DFT results

We ran r2SCAN+rVV10 on polar orthorhombic (Pca21) Hf0.5Zr0.5O2 with Y on 6.25% of the cation sites and compensating vacancies on 1.56% of the O sites (clamped to the polar phase's (001) plane at +3% biaxial strain, in its own lowest orientation, one quasi-random Hf15Zr15Y2O63 cell) and found that its effective number of nearest neighbors of O is 3.3 and its mean O bond length is 2.149 Å.